HISS run on IrNiO4 (P2/c), (001) surface, 10.0 Å film finished: magnetic moment = 0.17 μB per atom
DFT-r2SCAN run on NbCo3NiAg (R3m) finished: magnetic moment = 0.70 μB per atom
r2SCAN+SOC run on Fe8Pt (I4/mmm) finished: magnetic moment = 2.44 μB per atom
SCAN+rVV10 run on Co2NiCu3 (P3m1) finished: magnetic moment = 0.72 μB per atom
DFT (LDA) run on BaSrRu2O6 (Imm2) finished: magnetic moment = 0.23 μB per atom
SOGGA run on Y2TiIrSi2 (P-4m2) finished: magnetic moment = 0.14 μB per atom
DFT (LDA) run on NaLiReI6 (P312) (remark: not the ground state) finished: magnetic moment = 0.33 μB per atom
DFT-HSE06 run on Ti2Ag3 (100) surface (P4/nmm), 10.0 Å thick finished: magnetic moment = 0.42 μB per atom